| Crystal | Symmetry | System | lab value | Method | G [GPa] | Young modulus [GPa] |
|---|---|---|---|---|---|---|
| trigonal AlO3Sn | P-31m, #162 | - | - | r2SCAN meta-GGA | 50 | 131 |
| orthorhombic H8K2Mg3 | Cmmm, #65 | - | - | r2SCAN meta-GGA | 32 | 76 |
| tetragonal AlO4Sr2 | I4/mmm, #139 | - | - | r2SCAN meta-GGA | 64 | 164 |
| monoclinic CaO4Sr | C2, #5 | - | - | r2SCAN meta-GGA | 39 | 102 |
| monoclinic GeLaRh | P2_1/c, #14 | - | - | r2SCAN meta-GGA | 24 | 65 |
| Ti8C3N4 | C2/m | - | - | r2SCAN meta-GGA | 182 | 442 |
| C14 TiZn2 | P63/mmc | no spin | - | r2SCAN meta-GGA | 79.3 | 196 |
| tetragonal Ca5Ni3 | I4/mcm, #140 | - | - | r2SCAN meta-GGA | 17 | 44 |
| Y2O2(CN2) | P63/mmc | - | - | r2SCAN meta-GGA | 28 | 78 |
| orthorhombic SnSr2 | Pnma, #62 | - | - | r2SCAN meta-GGA | 16 | 40 |
| triclinic BF3Na2O4S | P-1, #2 | - | - | r2SCAN meta-GGA | 16 | 41 |
| D019 GaMn3 | P6_3/mmc, #194 | - | - | r2SCAN meta-GGA | 61 | 148 |
| tetragonal Cs2F6KMn | I4/mmm, #139 | - | - | r²SCAN+U | 18 | 48 |
| chalcopyrite copper gallium telluride | - | - | Young's modulus = 60.4 GPa (chalcopyrite, ultrasound) | r2SCAN meta-GGA | 28 | 72 |
| orthorhombic HfMnSi | Pnma, #62 | - | - | r2SCAN meta-GGA | 105 | 251 |
| rhombohedral CrS2Tl | R3m, #160 | - | - | r2SCAN meta-GGA | 32 | 82 |
| Ca2LaPt2 | R-3 | - | - | r2SCAN meta-GGA | 19 | 52 |
| tetragonal In2SSe2 | I4_1md, #109 | - | - | r2SCAN meta-GGA | 9 | 24 |
| AgSb4Se7 | P-3m1 | - | - | r²SCAN+rVV10 | 18 | 47 |
| defect chalcopyrite manganese gallium selenide | - | - | - | r2SCAN meta-GGA | 21 | 54 |
| Cu7Ge | Fm-3m | - | - | r2SCAN meta-GGA | 49 | 133 |
| cubic As3La4 | I-43d, #220 | - | - | r²SCAN+rVV10 | 34 | 87 |
| NbRh | P4/mmm | - | - | r2SCAN meta-GGA | 81 | 217 |
| tetragonal AlCuGeTe4 | I-4, #82 | - | - | r²SCAN+rVV10 | 24 | 59 |
| trigonal OTi6 | P-31c, #163 | - | - | r2SCAN meta-GGA | 30 | 84 |
| rhombohedral Ba2CoLa2O12Te2 | R-3, #148 | - | - | r2SCAN meta-GGA | 51 | 133 |
| cubic Co2TiZr | Fm-3m, #225 | - | - | r2SCAN meta-GGA | 70 | 180 |
| monoclinic Lu2Mo4O15 | P2_1/c, #14 | - | - | r2SCAN meta-GGA | 32 | 79 |
| hexagonal AgHf5Sn3 | P6_3/mcm, #193 | - | - | r2SCAN meta-GGA | 61 | 157 |
| monoclinic Sc6Se5 | C2/m, #12 | - | - | r2SCAN meta-GGA | 38 | 98 |
| monoclinic Ca2Ir2Si | C2/c, #15 | - | - | r2SCAN meta-GGA | 44 | 115 |
| Fe3GaSn2 | P6/mmm | - | - | r2SCAN meta-GGA | 63 | 157 |